First-principles data

rVV10 run on ordered ZrSe₁.₅Te₀.₅ (P6̄m2, no. 187) finished: calculated E_gap = 0.0 eV
N12 run on Cu5Ag (P2/m) finished: calculated E_gap = 0.0 eV
GW (G0W0@r2SCAN) run on Cd₂YSbO₆ (R3, no. 146) finished: calculated E_gap = 3.6 eV
PBEsol run on HfZr3C4 (I4/mmm) finished: calculated E_gap = 0.0 eV
r2SCAN run on Al₃P₂As (Pmm2, no. 25) finished: calculated E_gap = 1.6 eV
HSE06 run on Cu₂ScAlO₄ (R3̄m, no. 166), (2+2) SL finished: calculated E_gap = 3.4 eV
HSE06 run on MgHfN₂ (R3̄m, no. 166), cell parameters taken from MgTiN₂ finished: calculated E_gap = 1.7 eV
rSCAN run on IrCoSi₂ (P2₁, no. 4) finished: calculated E_gap = 0.0 eV
r2SCAN run on MnRuZn₄ (P4/mmm, no. 123) (remark: doubtful: it relaxed to a cell whose proportions differ from the given one's by over 8%) finished: calculated E_gap = 0.0 eV
HSE06 run on LaY₂LuO₆ (P3m1, no. 156), ε_biax = -1.5% in the (0001) plane finished: calculated E_gap = 5.5 eV
HSE06 run on ordered Hg₀.₅Zn₀.₅S (Pna2₁, no. 33) finished: calculated E_gap = 1.7 eV
r2SCAN run on Mg₆SO₃Se₂ (P1, no. 1), under an applied pressure of 6 GPa finished: calculated E_gap = 3.6 eV
PBE0 run on Cd2Hg4STe5 (P3m1), +0.5% uniaxial strain along [1-100] finished: calculated E_gap = 0.5 eV
PBEsol run on D0a NbNi₃, +1% [010] uniaxial strain finished: calculated E_gap = 0.0 eV
HSE06 run on CdSnS₂ (C2/m, no. 12), ε_biax = +2.4% in the (001) plane finished: calculated E_gap = 0.3 eV
HISS run on PbCdSn2Te4 (P2/m) finished: calculated E_gap = 0.0 eV
TPSSh run on InAl2NP2 (I-4m2), -4.5% uniaxial strain along [001], other dimensions held finished: calculated E_gap = 1.3 eV
rMS-RPBEl run on Co₂Al₅ (C2/m, no. 12) finished: calculated E_gap = 0.0 eV
HSE06 run on CaLuS₂ (P6₃/mmc, no. 194) finished: calculated E_gap = 0.0 eV
HSE06 run on Sc₂Ru₄BCSi₂ (Amm2, no. 38) finished: calculated E_gap = 0.0 eV
HSE06 run on SrCuIrGe2 (I-4m2) finished: calculated E_gap = 0.0 eV
HSE06 run on CrPt₂ (Immm, no. 71) (remark: not the ground state; doubtful) finished: calculated E_gap = 0.0 eV
GW (G0W0@HSE06) run on SnZnS₂ (P6₃mc, no. 186) finished: calculated E_gap = 1.3 eV
HSE06 run on CaO3 (Aea2) finished: calculated E_gap = 4.8 eV